Relaxed structures from a DFT study of the reaction MoCl4* → MoCl3* + Cl* on Si-terminated Mo3Si(110) precovered with 3.7 N(CH3)2 per nm²

They can include metastable forms and reference structures, such as a clean host or a free molecule. Learned potentials proposed many of the starting structures, and made any amorphous part.

A slab (C10H30Mo48N5Si24), relaxed in rev-vdW-DF2 with the first 32 atoms held:
117
Lattice="11.9807 0 0 -3.9936 11.2955 0 0 0 22.5" pbc="T T F"
Si 5.99 0 6
Si 9.984 1.412 6
Si 1.997 2.824 6
Si 5.99 4.236 6
Si -1.997 5.648 6
Si 1.997 7.06 6
Si 5.99 8.472 6
Si -1.997 9.884 6
Mo 0.499 0.706 6.865
Mo 3.494 0.706 6.865
Mo -0.499 3.53 6.865
Mo 8.486 3.53 6.865
Mo 4.493 6.354 6.865
Mo 7.488 6.354 6.865
Mo 0.499 9.178 6.865
Mo 3.494 9.178 6.865
Mo 7.987 0.706 7.729
Mo 5.99 2.118 7.729
Mo 3.994 3.53 7.729
Mo 1.997 4.942 7.729
Mo 0 6.354 7.729
Mo -1.997 7.766 7.729
Mo 7.987 9.178 7.729
Mo 5.99 10.589 7.729
Mo 1.498 2.118 8.594
Mo 10.483 2.118 8.594
Mo 6.489 4.942 8.594
Mo 9.485 4.942 8.594
Mo 2.496 7.766 8.594
Mo 5.491 7.766 8.594
Mo -1.498 10.589 8.594
Mo 1.498 10.589 8.594
Si -0.001 0.009 9.448
Si 3.996 1.414 9.441
Si -0.016 4.223 9.433
Si 4.001 5.642 9.448
Si 7.979 7.034 9.444
Si 0.006 8.478 9.42
Si 3.989 9.877 9.424
Si 8.002 2.841 9.454
Mo 9.429 0.651 10.328
Mo 6.548 0.79 10.3
Mo 5.475 3.462 10.35
Mo 2.54 3.587 10.338
Mo 1.446 6.266 10.288
Mo -1.447 6.435 10.337
Mo -2.558 9.106 10.287
Mo 6.53 9.238 10.33
Mo 4.001 7.736 11.14
Mo 2.001 9.164 11.138
Mo -0.003 10.597 11.139
Mo 1.993 0.722 11.151
Mo 0.008 2.133 11.166
Mo 9.991 3.551 11.167
Mo 7.987 4.941 11.204
Mo 5.995 6.342 11.172
Mo 4.456 2.059 12.045
Mo 0.462 4.86 12.039
Mo -0.408 7.905 12.013
Mo 4.418 10.461 11.98
Mo 7.516 10.648 12.044
Mo 7.568 2.195 12.122
Mo 3.534 4.967 12.056
Mo 8.422 7.742 12.055
Si 6.037 0.068 12.655
Si 9.968 1.35 12.738
Si 1.931 6.965 12.664
Si -2.048 9.822 12.666
Si -1.962 5.733 12.79
Si 5.995 8.488 12.831
Si 2.026 2.844 12.857
Si 5.972 4.17 12.882
N 8.834 1.749 14.144
H 0.66 0.799 14.335
H 9.294 3.799 14.367
H 3.815 7.478 14.455
H 4.457 10.975 14.502
N 1.723 2.596 14.582
N 5.93 4.41 14.634
N -1.809 5.896 14.551
H 6.84 6.292 14.618
N 5.61 8.567 14.561
H -0.28 4.458 14.681
H 8.722 7.417 14.721
C 8.456 0.644 15.036
H 4.872 2.626 14.995
C 9.131 2.913 14.984
H 7.345 9.678 15.008
C 1.026 1.455 15.138
H 2.743 4.345 15.158
C -0.666 5.332 15.238
C 4.412 8.038 15.186
C 6.653 5.463 15.312
H 0.165 6.059 15.34
C -2.387 7.015 15.266
H 7.446 0.811 15.447
H -1.672 7.855 15.387
C 5.492 3.361 15.532
C 6.525 9.152 15.524
H 10.025 2.727 15.609
C 2.181 3.512 15.608
H 3.782 8.852 15.599
H 0.156 1.777 15.748
H 8.284 3.108 15.658
H 7.624 5.114 15.709
H 1.691 0.859 15.795
H 9.179 0.574 15.869
H 6.34 2.816 15.992
H 4.663 7.36 16.023
H 1.331 3.932 16.178
H 6.066 5.843 16.168
H 6.968 8.376 16.18
H 6.004 9.873 16.178
H 2.831 2.993 16.335
H -0.95 4.991 16.253
H 9.254 6.701 16.272
H 4.899 3.792 16.358
